Simulation summary

compound & space group & system & theory & remark & formation energy E_f [eV] \\
\hline
Ni4HfMg & F-43m & neutral hafnium on the magnesium site, pure-element reservoirs, 24-atom supercell & LDA & doubtful: it includes the strain energy of another functional's geometry & -0.51 \\